First-principles data

When the SnSi3 (11-20) surface (space group P3m1, No. 156) (8.0 Å film, hydrogen-capped) is calculated with HSEsol, the electron affinity is 3.0 eV.
We ran PBE on the hcp Ni (0001) surface (space group P63/mmc, No. 194) (4.0 Å film) and found that its net magnetization is 0.7 μ_B/atom.